[WO$_{3}$(C$_{6}$H$_{4}$O$_{2}$)(H$_{2}$O)]²⁻ in aqueous solution (distorted octahedral, singlet, ligand bound by 2 phenolic O; ligand, in any protonation state: catecholate) was studied in ωB97M-V/SMD//B3LYP-D4 with no outer waters, where its Wiberg bond order from W to the ligand's phenolic O equals 0.44, its minimum Wiberg index of the W=O bonds equals 1.38, its highest Wiberg bond index between tungsten and an oxo oxygen equals 1.46 and its W–O(water) Wiberg bond order equals 0.13.